Calculated properties

ZrO2 (polar orthorhombic Pca2₁) doped with Fe on 18.8% of the cation sublattice and charge-balanced by vacancies on 4.69% of O sites, zero external stress, single Zr26Fe6O61 SQS cell, lowest-lying free (unconstrained) switching path found, 32-f.u. cell by HSE06 on r2SCAN+rVV10 geometries (remark: not checked against measurements; the path passes a structure below both polar states; the saddle is unconfirmed; its saddle is one of uniform reversal) -> polarisation switching barrier 2.1 meV per formula unit
polar orthorhombic (Pca21) HfO2 with Mg on 3.12% of the cation sites and compensating vacancies on 1.56% of the O sites, (111) film at 0% biaxial strain, one quasi-random Hf31MgO63 cell, lowest unconstrained path found for polarization reversal in 32 formula units by DFT-PBEsol (remark: not checked against measurements) -> polarisation switching barrier 38.0 meV per formula unit
Pca2₁ HfO2 with Al on 3.12% and Ta on 3.12% of the cation sites, zero stress, one Hf30AlTaO64 SQS supercell, coherent switching path through the t-phase by DFT-PBEsol (remark: not checked against measurements; the tetragonal structure is distorted) -> polarisation switching barrier 66.2 meV per formula unit, E_reversed − E_initial (dopants fixed in place) -0.3 meV per formula unit, half of the polarisation reversal 2P_s along the c-axis 52.3 μC cm⁻²
polar orthorhombic (Pca21) Hf0.5Zr0.5O2 with Sc on 12.5% of the cation sites and compensating vacancies on 3.12% of the O sites, stress-free, one quasi-random Hf14Zr14Sc4O62 cell, uniform polarization reversal through the tetragonal structure by r2SCAN+rVV10 (remark: not checked against measurements) -> polarisation switching barrier 24.7 meV per formula unit, E_reversed − E_initial (dopants fixed in place) 7.3 meV per formula unit, half of the polarisation reversal 2P_s along the c-axis 41.7 μC cm⁻²
polar orthorhombic (Pca21) HfO2 with Ca on 3.12% of the cation sites and compensating vacancies on 1.56% of the O sites, (001) film at -2% biaxial strain, one quasi-random Hf31CaO63 cell, uniform polarization reversal with the polar and spacer layers swapping roles by DFT (r2SCAN) (remark: not checked against measurements) -> polarisation switching barrier 80.7 meV per formula unit, E_reversed − E_initial (dopants fixed in place) 23.5 meV per formula unit, half of the polarisation reversal 2P_s along the c-axis 54.3 μC cm⁻²
Hf0.5Zr0.5O2 (polar orthorhombic Pca2₁) doped with Y on 6.25% of the cation sublattice and charge-balanced by vacancies on 1.56% of O sites, ε = +3% (biaxial), (111) film, Hf15Zr15Y2O63 SQS supercell, uniform P reversal along the tetragonal-mediated path by DFT (LDA) (remark: not checked against measurements; the tetragonal structure is distorted) -> polarisation switching barrier 12.7 meV per formula unit, E_reversed − E_initial (dopants fixed in place) 6.8 meV per formula unit, half of the polarisation reversal 2P_s along the c-axis 41.2 μC cm⁻²
Pca2₁ HfO2 with Ga on 12.5% and Ta on 12.5% of the cation sites, zero stress, one Hf24Ga4Ta4O64 SQS supercell, coherent switching path through the t-phase by DFT-PBEsol (remark: not checked against measurements; the tetragonal structure is distorted) -> polarisation switching barrier 24.6 meV per formula unit, E_reversed − E_initial (dopants fixed in place) -5.9 meV per formula unit, half of the polarisation reversal 2P_s along the c-axis 44.9 μC cm⁻²
HfO2 (polar orthorhombic Pca2₁) doped with Ba on 3.12% of the cation sublattice and charge-balanced by vacancies on 1.56% of O sites, zero external stress, single Hf31BaO63 SQS cell, lowest-lying free (unconstrained) switching path found, 32-f.u. cell by DFT (r2SCAN) (remark: not checked against measurements) -> polarisation switching barrier 59.3 meV per formula unit
wurtzite AlN with Ti on 4.17% of the cation sites and C on 4.17% of the anion sites, stress-free, one quasi-random Al46Ti2C2N46 cell, lowest unconstrained path found for polarization reversal in 48 formula units by DFT-PBEsol (remark: not checked against measurements) -> polarisation switching barrier 88.1 meV per formula unit
polar orthorhombic (Pca21) ZrO2 with Ce on 6.25% of the cation sites, ε = +2% (biaxial), (111) film, Zr30Ce2O64 SQS supercell, uniform P reversal along the tetragonal-mediated path by DFT (LDA) (remark: not checked against measurements; the tetragonal structure is distorted) -> polarisation switching barrier 17.8 meV per formula unit, E_reversed − E_initial (dopants fixed in place) -3.0 meV per formula unit, half of the polarisation reversal 2P_s along the c-axis 47.8 μC cm⁻²
polar orthorhombic ZrO2 (space group Pca2_1) with 3.12% of the cations replaced by Ga and 1.56% of the anions replaced by F, zero stress, single Zr31GaO63F SQS cell, homogeneous polarization switching with polar and spacer layers interchanged by r2SCAN+rVV10 (remark: not checked against measurements; the band's highest image may be no saddle; another path to the same state is lower) -> polarisation switching barrier 100.6 meV per formula unit
polar orthorhombic (Pca21) ZrO2 with Mn on 9.38% of the cation sites and compensating vacancies on 4.69% of the O sites, stress-free, one quasi-random Zr29Mn3O61 cell, uniform polarization reversal with oxygen crossing the cation planes, through Pbcm by DFT (r2SCAN) (remark: not checked against measurements; a more distorted form of the stress-free polar phase is lower) -> polarisation switching barrier 151.4 meV per formula unit, E_reversed − E_initial (dopants fixed in place) 28.5 meV per formula unit, half of the polarisation reversal 2P_s along the c-axis 72.2 μC cm⁻²
wurtzite-structure GaN with 12.5% cation-site occupancy by titanium and 4.17% charge-compensating metal-site vacancies, zero external stress, single Ga40Ti6N48 SQS cell, concerted ferroelectric switching via layered hexagonal geometry by DFT (LDA) (remark: not checked against measurements) -> polarisation switching barrier 324.4 meV per formula unit, E_reversed − E_initial (dopants fixed in place) 21.5 meV per formula unit, half of the polarisation reversal 2P_s along the c-axis 133.9 μC cm⁻²
wurtzite AlN with Yb on 8.33% of the cation sites, stress-free, one quasi-random Al44Yb4N48 cell, lowest unconstrained path found for polarization reversal in 48 formula units by DFT (r2SCAN) (remark: not checked against measurements) -> polarisation switching barrier 71.8 meV per formula unit
Hf0.5Zr0.5O2 (polar orthorhombic Pca2₁) doped with Mg on 3.12% of the cation sublattice and charge-balanced by vacancies on 1.56% of O sites, (111) film, 0% biaxial strain, Zr16Hf15MgO63 SQS cell, homogeneous polarization switching with polar and spacer layers interchanged by DFT (LDA) (remark: not checked against measurements) -> polarisation switching barrier 54.4 meV per formula unit, E_reversed − E_initial (dopants fixed in place) 20.7 meV per formula unit, half of the polarisation reversal 2P_s along the c-axis 52.8 μC cm⁻²
polar o-phase of Hf0.5Zr0.5O2 (Pca2₁), (001) film, -3% biaxial strain, one Hf16Zr16O64 SQS, lowest-barrier unconstrained switching path found, 32 f.u. by DFT (LDA) (remark: not checked against measurements; the path passes a structure below both polar states) -> polarisation switching barrier 28.2 meV per formula unit
Hf0.5Zr0.5O2 (polar orthorhombic Pca2₁) doped with Fe on 18.8% of the cation sublattice and charge-balanced by vacancies on 4.69% of O sites, zero external stress, single Hf13Zr13Fe6O61 SQS cell, lowest-lying free (unconstrained) switching path found, 32-f.u. cell by HSE06 on r2SCAN+rVV10 geometries (remark: not checked against measurements; the path passes a structure below both polar states; the saddle is unconfirmed) -> polarisation switching barrier 15.2 meV per formula unit
ZrO2 (polar orthorhombic Pca2₁) doped with Al on 6.25% of the cation sublattice and charge-balanced by vacancies on 1.56% of O sites, (111) film, +1% biaxial strain, one Zr30Al2O63 SQS, lowest-barrier unconstrained switching path found, 32 f.u. by r2SCAN+rVV10 (remark: not checked against measurements) -> polarisation switching barrier 24.8 meV per formula unit
ZrO2 (polar orthorhombic Pca2₁) doped with Sc on 6.25% of the cation sublattice and charge-balanced by vacancies on 1.56% of O sites, (111) film, +1% biaxial strain, Zr30Sc2O63 SQS cell, homogeneous polarization switching with polar and spacer layers interchanged by DFT (LDA) (remark: not checked against measurements) -> polarisation switching barrier 26.9 meV per formula unit, E_reversed − E_initial (dopants fixed in place) 11.0 meV per formula unit, half of the polarisation reversal 2P_s along the c-axis 49.2 μC cm⁻²
wurtzite Al0.75Sc0.25N with Y on 8.33% of the cation sites, (0001) film at +3% biaxial strain, one quasi-random Al32Sc12Y4N48 cell, lowest unconstrained path found for polarization reversal in 48 formula units by DFT (r2SCAN) (remark: not checked against measurements) -> polarisation switching barrier 45.2 meV per formula unit
Pca2₁ ZrO2 with Gd on 3.12% and Nb on 3.12% of the cation sites, zero stress, one Zr30GdNbO64 SQS supercell, coherent switching path through the t-phase by HSE06 on r2SCAN+rVV10 geometries (remark: not checked against measurements) -> polarisation switching barrier 34.7 meV per formula unit
Hf0.5Zr0.5O2 (polar orthorhombic Pca2₁) doped with Gd on 6.25% of the cation sublattice and charge-balanced by vacancies on 1.56% of O sites, (111) film, -3% biaxial strain, Hf15Zr15Gd2O63 SQS cell, homogeneous polarization switching via Pbcm with O crossing the cation planes by r2SCAN+rVV10 (remark: not checked against measurements) -> polarisation switching barrier 108.6 meV per formula unit, E_reversed − E_initial (dopants fixed in place) 9.6 meV per formula unit, half of the polarisation reversal 2P_s along the c-axis 61.9 μC cm⁻², out-of-plane spontaneous polarisation 37.3 μC cm⁻²
polar orthorhombic (Pca21) ZrO2 with Mn on 3.12% of the cation sites and compensating vacancies on 1.56% of the O sites, stress-free, one quasi-random Zr31MnO63 cell, uniform polarization reversal through the tetragonal structure by r2SCAN+rVV10 (remark: not checked against measurements) -> polarisation switching barrier 32.3 meV per formula unit, E_reversed − E_initial (dopants fixed in place) 9.2 meV per formula unit, half of the polarisation reversal 2P_s along the c-axis 49.5 μC cm⁻²
HfO2 (polar orthorhombic Pca2₁) doped with Ni on 3.12% of the cation sublattice and charge-balanced by vacancies on 1.56% of O sites, zero stress, one Hf31NiO63 SQS supercell, coherent switching path through the t-phase by DFT (LDA) (remark: not checked against measurements; the tetragonal structure is distorted) -> polarisation switching barrier 66.9 meV per formula unit, E_reversed − E_initial (dopants fixed in place) 20.0 meV per formula unit, half of the polarisation reversal 2P_s along the c-axis 52.8 μC cm⁻²